Simulation summary

compound; space group; case; theory; remark; result
MoMnIrGe; F-43m; +2% uniaxial strain parallel to [001]; SevenNet-l3i5 (machine-learned potential); -; "strain energy Es 0.254 meV/atom; uniaxial stress (+ tensile, − compressive) 0.211 GPa"
C7H11NO5; P-1; uniaxial ε_[010] = +2%, ε⊥ = 0; HSE06+D3(BJ); doubtful: the cell may not be fully relaxed; strain energy Es 0.110 meV/atom
Ca2LaNbO6; P21/c; -0.5% uniaxial strain parallel to [001]; PET-MAD-S 1.6 (machine-learned potential); -; "strain energy Es 0.143 meV/atom; uniaxial stress (+ tensile, − compressive) -0.649 GPa"
InGa3Te2Se2; Cm; -3% uniaxial strain parallel to [010]; rev-vdW-DF2; -; "strain energy Es 5.406 meV/atom; uniaxial stress (+ tensile, − compressive) -1.994 GPa"
MgRuIn; Amm2; (001) plane strained biaxially by -2.4%; r²SCAN+D3(BJ); -; "strain energy Es 15.35 meV/atom; average in-plane stress (σxx + σyy)/2 (tensile > 0) -6.381 GPa"
CuAlSSe; I212121; (010) plane strained biaxially by +1%; r²SCAN; -; "strain energy Es 1.139 meV/atom; average in-plane stress (σxx + σyy)/2 (tensile > 0) 0.956 GPa"
BaCoO2; Cmme; biaxially strained by +1.5% in the (010) plane, cell otherwise fixed; GGA-PBEsol; doubtful; strain energy Es 4.384 meV/atom
ordered Zr0.5Ti0.5N; C2; (010) plane strained biaxially by -4.5%; PET-MAD-S 1.6 (machine-learned potential); -; "strain energy Es 68.42 meV/atom; average in-plane stress (σxx + σyy)/2 (tensile > 0) -24.06 GPa"
AgCuInGaSe4; I-4; (100) plane strained biaxially by +3%; GGA-PBEsol; -; "strain energy Es 7.437 meV/atom; average in-plane stress (σxx + σyy)/2 (tensile > 0) 1.650 GPa"
Cu2HfSSe2; C2/m; -2.4% uniaxial strain parallel to [010]; BEEF-vdW; -; "strain energy Es 3.494 meV/atom; uniaxial stress (+ tensile, − compressive) -2.172 GPa"
2H-CuAlO2; P63/mmc; +2.25% shear strain between [1-100] and [0001]; rigid-ion Morse (force field); -; "strain energy Es -0.445 meV/atom; shear component of the stress tensor -0.621 GPa"
CaZnSiGeN4; I-4; (001) plane strained biaxially by +1%; r²SCAN; -; "strain energy Es 0.932 meV/atom; average in-plane stress (σxx + σyy)/2 (tensile > 0) 1.241 GPa"
Ag3Al5; Cm; -2% biaxial strain in the (001) plane; EAM (force field); -; "strain energy Es 6.380 meV/atom; average in-plane stress (σxx + σyy)/2 (tensile > 0) -3.166 GPa"
B5N3As2; Cm; (001) plane strained biaxially by -2%; GFN1-xTB (tight binding); -; "strain energy Es 12.23 meV/atom; average in-plane stress (σxx + σyy)/2 (tensile > 0) -11.74 GPa"
molybdenum digermanide; P6222; (0001) plane strained biaxially by -1.5%; r²SCAN; -; "strain energy Es 6.949 meV/atom; average in-plane stress (σxx + σyy)/2 (tensile > 0) -5.110 GPa"
OsRhPtNi; Pmmm; (010) plane strained biaxially by +3.6%; MACE-MPA-0 (machine-learned potential); -; "strain energy Es 36.96 meV/atom; average in-plane stress (σxx + σyy)/2 (tensile > 0) 10.75 GPa"